Formula  Symmetry  Case  Method  Remark  ²⁹Si a_iso [MHz]  b(²⁹Si) (A∥ = a + 2b) [MHz]
4H-SiC  P6_3mc  sulfur on the carbon site adjacent to vanadium on the silicon site, 4H polytype, charge 0, spin 3/2, on the quasi-cubic site of C and the quasi-cubic site of Si, about Cs symmetry, nucleus: Si with 4 C at 1.83 to 1.93 Å, 2.68 Å from the atom with the most spin  DD-PBE0 on HSE06 geometries  the isotropic part lacks core polarization  -8.56  -0.62
diamond cubic Si  Fd-3m  substitutional tungsten dopant (W_Si), charge -1, spin 1/2, about D2d symmetry, nucleus: Si with 4 Si at 2.36 Å, 6.66 Å from the atom with the most spin, mean of 8 alike  HSE06  the isotropic part lacks core polarization  1.60  0.04